With r2SCAN meta-GGA, we obtain for Ga incorporated on the Ge sublattice (6-fold site) in titanite-type CaGe2O5 (C2/c) (1/8 substitution) a cell spin magnetic moment of 1 μ_B and a maximum spin magnetic moment on a single atom of 0.295 μ_B. With HISS, we obtain for a (110) slab of Al2CuNi3 (P4/mmm) (4.1 Å slab) a theoretical bandgap energy of 0.00 eV. Calculations on a (100) slab of Co3Ga2Ge2 (Immm) (5.8 Å slab) with HSE06 hybrid DFT yield a theoretical bandgap energy of 0.00 eV. Calculations on neutral antisite Zr on the Cu sublattice in CuSb3Zr5 (P6_3/mcm) (supercell of 36 atoms) with HSE06 hybrid DFT yield a density of electronic states g(E) within roughly 0.4 eV on either side of the Fermi level of 0.520 states/eV per atom. Calculations on a neutral vacant Mo site (next to 8 Nb) in Mo5Nb4 (P-3m1) (36-site supercell, μ_Nb at the Nb-rich limit) with HSE06 hybrid DFT (remark: doubtful: it includes the strain energy of another functional's geometry) yield a ΔE_f of 3.11 eV. With HSE06 hybrid DFT, we obtain for Lu4O4Te3 (C2/m) (remark: doubtful: the k-mesh, or the interpolation on it, may be too coarse) a photon energy at which the absorption coefficient reaches 10 μm⁻¹ of 1.183 eV, a 589 nm reflectivity of 12.34 %, a refractive index at a wavelength of 589 nm of 1.399 and an optical constant k at λ = 589 nm of 0.793. With DFT (PBEsol), we obtain for CdTe7Zn6 (R3m) a B_0 of 49 GPa. With HSE06 hybrid DFT, we obtain for As substituting for Ge in YZrGe (I4/mmm) (1 in 10) an energy of substitution of -1.07 eV.